{"compound": "magnesium molybdenum oxide Mg3MoO6", "space_group": "R-3, No. 148", "system": "neutral Mg self-interstitial, simulation box of 40 atoms", "method": "HSE", "remark": "doubtful: differences from other cells or methods may come from unequal k-meshes, smearings or other settings", "largest single-site spin moment (m_max) [Bohr magnetons]": 0.576}